Computed values

## cubic MnHfF$_6$ (Fm-3m, No. 225)
PET-OMat corrected by r²SCAN, by classical dynamics results
average linear CTE (300–800 K): -3.0 10⁻⁶/K

## cubic MnZrF$_6$
PET-OMat corrected by r²SCAN, by classical dynamics results
average linear CTE (300–800 K): -3.8 10⁻⁶/K

## cubic AlCrF$_6$ (Fm-3m, No. 225)
PET-OMat corrected by r²SCAN, by classical dynamics results
average linear CTE (300–800 K): 20.2 10⁻⁶/K